PBEsol on HSE06 geometries run on amorphous ZrO2 on amorphous Al2O3, O vacancy (charge +1; spin moment 1 μB; 0.1 Å into the amorphous Al2O3 from the interface; nearest its centre are O at 0.3 Å, Al at 1.8 Å and Zr at 2.1 Å) in a stack (remark: atoms' shifts narrowly missed their lab check; one small model of the interface; atoms move off their sites; the defect has rebonded away from its first site) finished: initial-state O 1s binding-energy shift caused by the defect (one atom 0.3 Å from the defect's centre) = 0.88 eV, initial-state Al 2p binding-energy shift caused by the defect (one atom 1.8 Å from the defect's centre) = 0.41 eV, initial-state Zr 3d binding-energy shift caused by the defect (one atom 2.1 Å from the defect's centre) = -0.07 eV, initial-state Zr 3d binding-energy shift caused by the defect (one atom 2.2 Å from the defect's centre) = 0.25 eV, initial-state O 1s binding-energy shift caused by the defect (one atom 2.6 Å from the defect's centre) = 0.41 eV, initial-state O 1s binding-energy shift caused by the defect (one atom 2.8 Å from the defect's centre) = 0.53 eV